{"formula": "a free-standing (111) film of 6 cation layers cut from polar orthorhombic (Pca21) ZrO2", "case": "polar axis c, with 1 × (OH⁻ added on the positive face and H⁺ added on the negative face), doped with 2 Gd for Zr and 1 O vacancy per 46 Å² cell, dopants in the outermost cation layer at the polarization's negative face", "xc": "one-shot HSE06 on r²SCAN+rVV10 orbitals and geometries", "remark": "the same calculation in r2SCAN+rVV10 missed its lab check; includes a lasting rearrangement of the host; the doped film is only metastable with the dopants in the middle", "segregation energy from the film's middle (negative if favorable) [eV per Gd]": -0.651}
{"formula": "free-standing HfO₂ slab (parent phase: monoclinic P21/c, orientation: (-111), cation layers: 6)", "case": "H₂O coverage of 2 per face, 2 Gd in place of Hf and 1 missing O per 44 Å² cell, dopants in the second cation plane from the surface", "xc": "r²SCAN on r²SCAN+rVV10 geometries", "remark": "the same calculation in r2SCAN+rVV10 missed its lab check", "segregation energy from the film's middle (negative if favorable) [eV per Gd]": -0.275}
{"formula": "a free-standing (001) film of 6 cation layers cut from antipolar orthorhombic (Pbca) Hf0.5Zr0.5O2", "case": "indexed on a 10.0 × 5.2 × 5.1 Å cell, Hf and Zr in alternate planes, bare, doped with 2 Gd for Hf and 1 O vacancy per 53 Å² cell, dopants in the second cation layer", "xc": "LDA on r²SCAN+rVV10 geometries", "remark": "the same calculation in r2SCAN+rVV10 missed its lab check; includes a lasting rearrangement of the host; the doped film is only metastable with the dopants in the middle; includes a rearrangement of a face with the dopants in the middle", "segregation energy from the film's middle (negative if favorable) [eV per Gd]": -0.706}